compound  space group  system  method  average volume per atom [Å3/atom]
Ga7N2P2As3  R3m  -0.75% biaxial strain in the (0001) plane  HSE  18.5
NiCuSn4  P4/mmm  -  r²SCAN  21.1
CsLiZnO2  P3m1  -  r²SCAN  14.8
SnSiS2Se2  C2  -  LDA  24.8
Al5P2As2Sb  R3m  -  HSE  23.1
CsNaCdS2  I-4m2  -  PET-OMat-S (machine-learned potential)  29.1
Ta3Se  Pm-3n  -  GGA-PBEsol  16.8
CsKH2S2  Pm  +1% biaxial strain in the (100) plane  optB88-vdW  27.1
YScCu2O2Te2  P4mm  -  r²SCAN  17.7
V9TiRe2  Cmmm  -  r²SCAN  13.6
MgHgSi2As3P  P1  -  HISS  22.6
Cs3KAg2P2  Pm  -  vdW-DF  35.9
Sn2TiO4  P-3m1  -  MACE-MPA-0 (machine-learned potential)  17.3
K2NaBi  P63/mmc  -  r²SCAN+D3(BJ)-ATM  38.5
Pb7S2Se2Te3  R-3m  -  r²SCAN  30.8
CdZn3Se3Te  Pmm2  +2.4% uniaxial strain along [010]  r²SCAN-L  26.0